Crystal & Symmetry & Functional & Remark & Static dielectric constant κ & observed \\
\hline
Sr3MgTa2O9 (strontium magnesium tantalate) & P-3m1 & r2SCAN & has imaginary modes & 42 & static permittivity = 22 (ceramic, at microwave frequency) \\
bismuth molybdenum fluoride (BiMoF6) & R-3 & r²SCAN+U and HSE06 & - & 8 & - \\
BaAsF5 & P-1 & r2SCAN & - & 11 & - \\
barium silver sulfide (Ba3Ag2S4) & C2/m & r²SCAN and r²SCAN+rVV10 & - & 15 & - \\
GaPSe3S & P1 & r²SCAN and r²SCAN+rVV10 & - & 9 & - \\
KMg(NH)(NH2) & Pnma & r2SCAN & - & 9 & - \\
Cu2InAlSe4 & I-42m & r2SCAN & - & 11 & - \\
paralaurionite (lead hydroxychloride) & - & r²SCAN and r²SCAN+rVV10 & - & 20 & - \\
ordered SrSe0.75S0.25 & P4/mmm & r²SCAN and r²SCAN+rVV10 & - & 10 & - \\
Ag2MgGeTe4 & I-42m & r²SCAN and r²SCAN+rVV10 & - & 12 & - \\
Sr4CuZnW2O12 & P4/m & r²SCAN and HSE06 & - & 28 & - \\
Ba4SrTe5 & I4/mmm & r²SCAN and r²SCAN+rVV10 & - & 11 & - \\
β-cobalt sulfate & - & r²SCAN+U and HSE06 & - & 8 & - \\
ordered CaZr0.5Ti0.5GeO5 & P-1 & r2SCAN & - & 21 & - \\
cubic boron arsenide & - & r2SCAN & - & 9 & - \\
yttrium magnesium indium sulfide (YMgInS4) & Imma & r2SCAN & - & 12 & - \\
Na2Cu2TeO6 & C2/m & r²SCAN and HSE06 & - & 9 & - \\
GaMoSbO6 & P4_2nm & r²SCAN and HSE06 & - & 15 & - \\
Y3O3Se & R-3 & r2SCAN & - & 15 & - \\
RbSr(CO3)F & P-6m2 & r2SCAN & - & 7 & - \\
barium zinc fluoride (BaZn2F6) & P-31m & r2SCAN & - & 9 & - \\
Dy3WO6(BO3) & P63 & r2SCAN & - & 15 & - \\
Ba2HfTe2S2 & I4/mmm & r²SCAN and r²SCAN+rVV10 & - & 25 & - \\
hexagonal perovskite Ba3MgSb2O9 & - & r2SCAN & - & 17 & static permittivity = 21.5 (ceramic, at 5.1 GHz) \\
In2TeS2 & I4_1md & r²SCAN and r²SCAN+rVV10 & - & 8 & - \\
FeP4 (iron tetraphosphide) & C222_1 & r2SCAN & - & 23 & - \\
ZnGa2Te3Se & P1 & r²SCAN and r²SCAN+rVV10 & - & 11 & - \\
silver bismuth molybdenum oxide (AgBiMo4O14) & I4 & r2SCAN & has imaginary modes & 18 & - \\
Ag3VSe3S & R3m & r²SCAN and r²SCAN+rVV10 & - & 7 & - \\
rhombohedral lanthanum ferrite & R-3c & r²SCAN+U and HSE06 & has imaginary modes & 44 & - \\
Sr2MnTiO6 & Fm-3m & r²SCAN+U and HSE06 & - & 57 & Sr2MnTiO6 (double perovskite, I4/m): static permittivity = 98 (ceramic, intrinsic, approximate, grain boundary and electrode contributions excluded) \\
silver vanadium oxide (AgV2O6) & P-1 & r²SCAN and HSE06 & - & 20 & - \\